Calculated properties

Crystal & Space group & Method & Remark & Calculated band gap [eV] & experiment \\
\hline
CuNiTe$_3$ & Cmc2$_1$, orthorhombic & HSE & - & 0.00 & - \\
erlichmanite (osmium disulfide) & - & HSE & - & 0.77 & optical gap 2.0 eV (298 K) \\
HfSe$_2$ (hafnium diselenide) & R-3m, rhombohedral & GW (G₀W₀@r2SCAN) & - & 1.38 & HfSe2 (phase not stated): band gap 1.13 eV (indirect, bulk) \\
CuMg$_{31}$O$_{32}$ & Pm-3m, cubic & HSE & - & 3.35 & - \\
K$_3$Na(SeO$_3$)$_2$ & P-3m1, trigonal & HSE & - & 5.55 & - \\
Gd$_5$Ir$_2$ & C2/c, monoclinic & r²SCAN & - & 0.00 & - \\
BaMg$_5$Ag$_2$ & Immm, orthorhombic & r²SCAN & - & 0.00 & - \\
CaAgAuSn & F-43m & HSE & - & 0.00 & - \\
C$_{16}$H$_{13}$N$_3$ & P-1, triclinic & HSE & - & 2.66 & - \\
RbAgSbCl$_6$ & P312, trigonal & HSE & - & 0.95 & - \\
C$_{18}$H$_{14}$N$_4$ & P-1, triclinic & r2SCAN+rVV10 & - & 2.84 & - \\
C2H6Ag2N12 & C2/c & HSE & - & 1.71 & - \\
Li2ScUS4 & P2/m & HSE & - & 0.00 & - \\
Na$_3$FeO$_3$ & Cc, monoclinic & HSE & - & 3.68 & - \\
La$_2$SnO$_5$ & Pbam, orthorhombic & HSE & - & 3.77 & - \\
NdHoH$_2$Cl$_4$ & P-6m2, hexagonal & HSE & 4f levels left out & 5.10 & - \\